Co2NiPd (P4/nmm, tetragonal) was studied in EAM (force field), where its single-crystal elastic constant C44 equals 100.6 GPa, its Hill-averaged Poisson ratio equals 0.351, its polycrystalline longitudinal sound velocity equals 5.115 km s⁻¹, its transverse wave speed cT in a polycrystalline solid equals 2.450 km s⁻¹ and its Debye temperature from elastic constants equals 357.5 K. NaAlSe2 (I-42d) was studied in MACE-MPA-0 (machine-learned potential), where its single-crystal elastic constant C44 equals 17.78 GPa, its Hill-averaged Poisson ratio equals 0.384, its polycrystalline longitudinal sound velocity equals 3.583 km s⁻¹, its transverse wave speed cT in a polycrystalline solid equals 1.556 km s⁻¹ and its Debye temperature from elastic constants equals 175.3 K. FePt4Pd4 (I4/mmm, tetragonal) was studied in PET-OMat-S (machine-learned potential), where its single-crystal elastic constant C44 equals 100.4 GPa, its Hill-averaged Poisson ratio equals 0.313, its polycrystalline longitudinal sound velocity equals 4.019 km s⁻¹, its transverse wave speed cT in a polycrystalline solid equals 2.098 km s⁻¹ and its Debye temperature from elastic constants equals 283.5 K. Na5FCl4 (I4/mmm, tetragonal) was studied in SevenNet-l3i5+D3(BJ) (machine-learned potential), where its single-crystal elastic constant C44 equals 9.41 GPa, its Hill-averaged Poisson ratio equals 0.297, its polycrystalline longitudinal sound velocity equals 4.532 km s⁻¹, its transverse wave speed cT in a polycrystalline solid equals 2.436 km s⁻¹ and its Debye temperature from elastic constants equals 289.2 K. Within PET-OMat-S+D3(BJ) (machine-learned potential), Mg7S2Se2Te3 (R3m) is found to have a single-crystal elastic constant C44 of 10.49 GPa, a Hill-averaged Poisson ratio of 0.357, a polycrystalline longitudinal sound velocity of 4.344 km s⁻¹, a transverse wave speed cT in a polycrystalline solid of 2.047 km s⁻¹ and a Debye temperature from elastic constants of 227.0 K. Within SevenNet-0 (machine-learned potential), ordered InAs0.875Sb0.125 (R3, rhombohedral) is found to have a single-crystal elastic constant C44 of 17.98 GPa, a Hill-averaged Poisson ratio of 0.346, a polycrystalline longitudinal sound velocity of 3.346 km s⁻¹, a transverse wave speed cT in a polycrystalline solid of 1.622 km s⁻¹ and a Debye temperature from elastic constants of 179.3 K. Within PET-OMat-S (machine-learned potential), FeNi9Zn2 (P4/mmm) is found to have a single-crystal elastic constant C44 of 117.0 GPa, a Hill-averaged Poisson ratio of 0.304, a polycrystalline longitudinal sound velocity of 5.665 km s⁻¹, a transverse wave speed cT in a polycrystalline solid of 3.008 km s⁻¹ and a Debye temperature from elastic constants of 447.1 K. Fe4IrIn5 (P4/mmm, tetragonal) was studied in SevenNet-l3i5 (machine-learned potential) (remark: doubtful: it relaxed to a cell whose proportions differ from the given one's by over 8%), where its single-crystal elastic constant C44 equals 51.98 GPa and its Hill-averaged Poisson ratio equals 0.426. Within PBEsol, TiCuFeAl (F-43m, cubic) is found to have a single-crystal elastic constant C44 of 102.9 GPa, a Hill-averaged Poisson ratio of 0.327, a polycrystalline longitudinal sound velocity of 6.436 km s⁻¹, a transverse wave speed cT in a polycrystalline solid of 3.264 km s⁻¹ and a Debye temperature from elastic constants of 468.7 K. Within PBEsol, Co2CuAl4 (I4/mmm, tetragonal) is found to have a single-crystal elastic constant C44 of 60.55 GPa, a Hill-averaged Poisson ratio of 0.275, a polycrystalline longitudinal sound velocity of 6.153 km s⁻¹, a transverse wave speed cT in a polycrystalline solid of 3.426 km s⁻¹ and a Debye temperature from elastic constants of 479.2 K. MoCo4Al5 (P4/mmm, tetragonal) was studied in r²SCAN, where its single-crystal elastic constant C44 equals 149.8 GPa, its Hill-averaged Poisson ratio equals 0.260, its polycrystalline longitudinal sound velocity equals 7.295 km s⁻¹, its transverse wave speed cT in a polycrystalline solid equals 4.152 km s⁻¹ and its Debye temperature from elastic constants equals 600.0 K. Within SevenNet-0 (machine-learned potential), Ba2ZrS2Te2 (I4/mmm) is found to have a single-crystal elastic constant C44 of 6.07 GPa, a Hill-averaged Poisson ratio of 0.347, a polycrystalline longitudinal sound velocity of 3.336 km s⁻¹, a transverse wave speed cT in a polycrystalline solid of 1.613 km s⁻¹ and a Debye temperature from elastic constants of 169.4 K. LuHI2 (P6_3/mmc, hexagonal) was studied in PET-OMat-S+D3(BJ) (machine-learned potential), where its single-crystal elastic constant C44 equals 6.87 GPa and its Hill-averaged Poisson ratio equals 0.282. Within PET-OMAD-S (machine-learned potential), Ag2ClI (P3m1) is found to have a single-crystal elastic constant C44 of 3.15 GPa, a Hill-averaged Poisson ratio of 0.443, a polycrystalline longitudinal sound velocity of 2.670 km s⁻¹, a transverse wave speed cT in a polycrystalline solid of 0.856 km s⁻¹ and a Debye temperature from elastic constants of 93.91 K. Within PET-OMat-S (machine-learned potential), Nb10Sn7 (P-31m, trigonal) (in the unit cell of Nb10Pb7) is found to have a single-crystal elastic constant C44 of 43.87 GPa, a Hill-averaged Poisson ratio of 0.294, a polycrystalline longitudinal sound velocity of 3.979 km s⁻¹, a transverse wave speed cT in a polycrystalline solid of 2.151 km s⁻¹ and a Debye temperature from elastic constants of 256.1 K. CoReAs2 (P63/mmc) was studied in MACE-MPA-0 (machine-learned potential), where its single-crystal elastic constant C44 equals 110.3 GPa and its Hill-averaged Poisson ratio equals 0.398. Within EAM (force field), PtPd6Au (P4/mmm, tetragonal) is found to have a single-crystal elastic constant C44 of 68.93 GPa and a Hill-averaged Poisson ratio of 0.379. RbAg2TlSe2 (P-3m1, trigonal) was studied in PET-OMat-S (machine-learned potential), where its single-crystal elastic constant C44 equals 11.27 GPa, its Hill-averaged Poisson ratio equals 0.296, its polycrystalline longitudinal sound velocity equals 2.703 km s⁻¹, its transverse wave speed cT in a polycrystalline solid equals 1.456 km s⁻¹ and its Debye temperature from elastic constants equals 157.4 K. In3GaAl3Sb7 (R3m) was studied in PET-OMAD-S+D3(BJ) (machine-learned potential), where its single-crystal elastic constant C44 equals 20.84 GPa, its Hill-averaged Poisson ratio equals 0.296, its HV (empirical estimate) equals 3.611 GPa, its polycrystalline longitudinal sound velocity equals 3.953 km s⁻¹, its transverse wave speed cT in a polycrystalline solid equals 2.126 km s⁻¹ and its Debye temperature from elastic constants equals 226.9 K. Within PET-OMAD-S+D3(BJ) (machine-learned potential), SnZnSe2 (P3m1, trigonal) is found to have a single-crystal elastic constant C44 of 10.84 GPa and a Hill-averaged Poisson ratio of 0.307. ZrNb2WC4 (R3m, rhombohedral) was studied in PET-OMAD-S (machine-learned potential), where its single-crystal elastic constant C44 equals 184.5 GPa, its Hill-averaged Poisson ratio equals 0.275, its polycrystalline longitudinal sound velocity equals 7.066 km s⁻¹, its transverse wave speed cT in a polycrystalline solid equals 3.935 km s⁻¹ and its Debye temperature from elastic constants equals 583.6 K. Within PET-OMat-S (machine-learned potential), U2Fe2Ga (P4/mbm, tetragonal) is found to have a single-crystal elastic constant C44 of 53.30 GPa and a Hill-averaged Poisson ratio of 0.357. Within PET-MAD-S 1.6 (machine-learned potential), NbAuIn (P63/mmc) (on the lattice of NbAuAl) is found to have a single-crystal elastic constant C44 of 71.03 GPa, a Hill-averaged Poisson ratio of 0.334, a polycrystalline longitudinal sound velocity of 4.958 km s⁻¹, a transverse wave speed cT in a polycrystalline solid of 2.478 km s⁻¹ and a Debye temperature from elastic constants of 323.8 K. Within PET-OMat-S (machine-learned potential), NbRu2Cu (P4/mmm, tetragonal) is found to have a single-crystal elastic constant C44 of 149.2 GPa, a Hill-averaged Poisson ratio of 0.296, a polycrystalline longitudinal sound velocity of 5.833 km s⁻¹, a transverse wave speed cT in a polycrystalline solid of 3.140 km s⁻¹ and a Debye temperature from elastic constants of 429.5 K. Within MACE-MPA-0 (machine-learned potential), LuTaN2O (P4mm, tetragonal) (P = 10 GPa) is found to have a single-crystal elastic constant C44 of 6.11 GPa and a Hill-averaged Poisson ratio of 0.399. Sr4N2FI (R-3m) was studied in PET-MAD-S 1.6 (machine-learned potential), where its single-crystal elastic constant C44 equals 21.03 GPa, its Hill-averaged Poisson ratio equals 0.255, its polycrystalline longitudinal sound velocity equals 4.250 km s⁻¹, its transverse wave speed cT in a polycrystalline solid equals 2.438 km s⁻¹ and its Debye temperature from elastic constants equals 283.9 K. Within HSE06, Pb2AlNbO6 (Fm-3m, cubic) is found to have a single-crystal elastic constant C44 of 118.2 GPa, a Hill-averaged Poisson ratio of 0.278, a polycrystalline longitudinal sound velocity of 6.060 km s⁻¹, a transverse wave speed cT in a polycrystalline solid of 3.361 km s⁻¹ and a Debye temperature from elastic constants of 487.1 K. Cr2FeGaN (P4/mmm) was studied in PET-OMat-S (machine-learned potential), where its single-crystal elastic constant C44 equals 93.12 GPa, its Hill-averaged Poisson ratio equals 0.236, its polycrystalline longitudinal sound velocity equals 6.255 km s⁻¹, its transverse wave speed cT in a polycrystalline solid equals 3.675 km s⁻¹ and its Debye temperature from elastic constants equals 544.7 K. Within SevenNet-l3i5 (machine-learned potential), Be2CuGaTe4 (I-42m, tetragonal) is found to have a single-crystal elastic constant C44 of 30.06 GPa, a Hill-averaged Poisson ratio of 0.288, a polycrystalline longitudinal sound velocity of 3.788 km s⁻¹, a transverse wave speed cT in a polycrystalline solid of 2.068 km s⁻¹ and a Debye temperature from elastic constants of 232.8 K. Sr2RhNiSi2 (P-4m2, tetragonal) was studied in SevenNet-l3i5 (machine-learned potential), where its single-crystal elastic constant C44 equals 10.38 GPa, its Hill-averaged Poisson ratio equals 0.236, its polycrystalline longitudinal sound velocity equals 3.269 km s⁻¹, its transverse wave speed cT in a polycrystalline solid equals 1.922 km s⁻¹ and its Debye temperature from elastic constants equals 217.9 K. Within SevenNet-0 (machine-learned potential), FeCu8 (I4/mmm, tetragonal) is found to have a single-crystal elastic constant C44 of 56.10 GPa, a Hill-averaged Poisson ratio of 0.363, a polycrystalline longitudinal sound velocity of 4.572 km s⁻¹, a transverse wave speed cT in a polycrystalline solid of 2.118 km s⁻¹ and a Debye temperature from elastic constants of 312.4 K. half-Heusler ZrPdPb (F-43m) was studied in PBEsol, where its single-crystal elastic constant C44 equals 58.14 GPa, its Hill-averaged Poisson ratio equals 0.310, its polycrystalline longitudinal sound velocity equals 4.322 km s⁻¹, its transverse wave speed cT in a polycrystalline solid equals 2.266 km s⁻¹ and its Debye temperature from elastic constants equals 270.2 K.